First-principles data

| crystal | space group | system | method | remark | result |
|---|---|---|---|---|---|
| Ti5Si | R32 | at 5 GPa | v2-sregTM | - | D(E) averaged from about 0.2 eV below to about 0.2 eV above EF 0.868 states/eV per atom |
| oxygen (O) | P42/mnm | - | SCAN0 | - | maximum spin magnetic moment on a single atom 0.846 Bohr magnetons |
| CoPtPdCu | F-43m | - | EAM (force field) | - | V/N 12.7 A^3/atom |
| FeCoAl2 | I41/amd | - | PBEsol | - | V/N 11.4 A^3/atom |
| Ge3Te4 | R-3m | pressure: 4 GPa | vdW-DF | - | D(E) averaged from about 0.2 eV below to about 0.2 eV above EF 0.485 states/eV per atom |
| Tm2O2Se | P-3m1 | on the lattice of Tm2O2S | HSE06 | doubtful: the run may have ended in a false, metastable or unconverged electronic or spin state | computed energy gap 0.00 eV |
| hexagonal niobium diboride | - | - | r²SCAN | - | B0 297 GPa |
| InTlH6 | Fm-3m | - | r²SCAN | - | ΔHf 0.44 eV atom⁻¹ |